BaPtIn<sub>3</sub> (space group #129), neutral V<sub>Pt</sub>, 30 atoms per supercell, pure elements as reference | PET-OMat-S (machine-learned potential) | defect formation energy: 1.6 eV